Computed values

With PBEsol on r2SCAN geometries, we obtain for Co impurity in RuTi (Pm-3m, No. 221) (rich limits set by the pure elements or spontaneous vacancies, ignoring other compounds) (remark: the same calculation in r2SCAN missed its lab check; this route is in doubt) a Ru-rich equilibrium activation enthalpy of diffusion via V_Ru, with its most stable site as the zero of energy of 6.87 eV, an equilibrium activation energy Q for diffusion via Ti vacancies in the Ru-rich limit, measured from its lowest-energy site of 5.08 eV, an equilibrium activation energy Q for diffusion via Ru vacancies in the Ti-rich limit, measured from its lowest-energy site of 5.23 eV and a Ti-rich equilibrium activation enthalpy of diffusion via V_Ti, with its most stable site as the zero of energy of 9.49 eV.
With PBEsol on r2SCAN geometries, we obtain for Co impurity in RuAl (Pm-3m, No. 221) (rich limits set by the pure elements or spontaneous vacancies, ignoring other compounds) (remark: the same calculation in r2SCAN missed its lab check; this route is in doubt) a Ru-rich equilibrium activation enthalpy of diffusion via V_Ru, with its most stable site as the zero of energy of 4.11 eV, an equilibrium activation energy Q for diffusion via Al vacancies in the Ru-rich limit, measured from its lowest-energy site of 6.38 eV, an equilibrium activation energy Q for diffusion via Ru vacancies in the Al-rich limit, measured from its lowest-energy site of 2.86 eV and an Al-rich equilibrium activation enthalpy of diffusion via V_Al, with its most stable site as the zero of energy of 10.13 eV.